Simulation summary

PBE run on zinc-blende AlAs finished: calculated smallest direct gap = 1.764 eV [observed: smallest direct gap = 3.0 eV (298 K)]
r2SCAN run on SnPtSe4 [P-3m1], Bi_Sn center, 1 out of 4 finished: density of states within about 0.4 eV of the Fermi level = 0.209 states/eV per atom
PW91 run on Na6S2O8FCl [Fm-3m], neutral Na_i center, pure-element reservoirs, 36-atom supercell (remark: doubtful: it includes the strain energy of another functional's geometry) finished: formation energy = 2.8 eV
PBE run on Al2SbAs [P-4m2], Sn_Al center, 1 out of 16 finished: lattice constant a = 4.264 Å, lattice constant c = 6.006 Å, mean distance from the doped site to its 4 nearest neighbours = 2.802 Å, change in volume per atom = 1.938 %
PBE run on In3AsSb2 [Imm2], (0 1 0) surface plane, 13.5 Å thick film finished: surface energy = 0.3 J/m²
PBEsol run on ScIn2GaO6 [R3] finished: hole mass (harmonic mean over directions) = 2.086 m_e, energy of mixing from ScIn3O6 and ScGa3O6 in the R3 structure = 11.55 meV/atom
PBE run on CrMnAs2, (010)-cut slab, thickness ≈ 12 Å, indices referred to the ordered cell finished: density of states within about 0.2 eV of the Fermi level = 0.681 states/eV per atom, spin polarisation near the Fermi level = -6.27 %, largest spin moment on one atom = 2.585 μB
MACE-MPA-0+D3(BJ) (machine-learned potential) run on YScTa2O8 [P2] finished: shear modulus (Hill average) = 35.11 GPa, Young's modulus (Hill average) = 96.81 GPa, highest zone-centre vibration of the computed cell = 805.1 cm⁻¹, energy of mixing from ScTaO4 and YTaO4 in the P2/c structure = 18.73 meV/atom, Poisson's ratio (Hill average) = 0.379, longitudinal speed of sound in a polycrystal = 5.069 km/s
PBE run on Mn3Fe3Ge2 [Amm2], neutral Fe_Ge center (site 2 of 2), supercell of 32 atoms (remark: doubtful) finished: density of states within about 0.4 eV of the Fermi level = 0.954 states/eV per atom, spin polarisation near the Fermi level = 9.98 %, net spin moment of the cell = 37.72 μB, largest spin moment on one atom = 2.400 μB
HSE06 run on Al2PAs [P3m1], neutral P vacancy, 36-atom cell finished: net spin moment of the cell = 1 μB, largest spin moment on one atom = 0.058 μB
LDA run on Li2Ge2O5 [Ccc2] finished: density = 3.638 g/cm³, mean distance to the nearest neighbour = 1.763 Å, lattice constant a = 5.874 Å, lattice constant b = 15.18 Å, lattice constant c = 4.896 Å, mean distance from Ge to its 4 nearest neighbours = 1.749 Å
PBEsol run on Sc2InN3 [P-3m1], (10-10) surface plane, 5.6 Å thick film finished: work function = 3.0 eV
AM05 run on YAlO3 [Pnma], neutral V_Al center, pure-element reservoirs, 40-atom supercell (remark: doubtful: it includes the strain energy of another functional's geometry) finished: formation energy = 12.2 eV
r2SCAN+rVV10 run on BiSbSeTe2 [P21/m], 2D sheet, 2L finished: hole mass (harmonic mean over directions) = 0.422 m_e
LDA run on double perovskite Ba2CoWO6, neutral Co_i center, supercell of 30 atoms (remark: doubtful) finished: density of states within about 0.4 eV of the Fermi level = 0.330 states/eV per atom, spin polarisation near the Fermi level = -81.13 %
LDA run on KSbS2 [C2/c], (001) surface, 5.8 Å film finished: ionization potential = 5.0 eV